| Compound | Symmetry | Method | Alloy formation enthalpy from the I-4 parent compounds Ag2ZnGeSe4 and Ag2ZnTiSe4 [meV atom⁻¹] |
|---|---|---|---|
| Ag4GeSe8TiZn2 | C2, #5 | HSE06 hybrid DFT | -0.679 |